Calculated properties

| crystal | case | theory | remark | initial-state O 1s binding-energy shift (relative to its element's mean in the defect-free film) [eV] | initial-state O 1s binding-energy shift (relative to the same atom without the defect) [eV] |
|---|---|---|---|---|---|
| amorphous InGaZnO4 (cooled at 270 K/ps) | O atom (bonded to 3 In and 1 Zn; 2.94 Å from the defect) at an O vacancy holding one H (charge -1; as H on metal; the missing O was bonded to 2 In and 2 Zn; nearest metals Zn at 1.9 Å, In at 2.0 Å, In at 2.5 Å, Zn at 2.8 Å and In at 3.5 Å) | r²SCAN | not checked against measurements; a learned potential made the glass; metals trap two of the electrons, and in HSE06 such forms are almost never as stable as charge +1; includes a lasting rearrangement of the glass; without the cell's charged background, about 0.2 eV higher per unit of positive charge; with the core hole its sign may differ | -0.39 | -0.34 |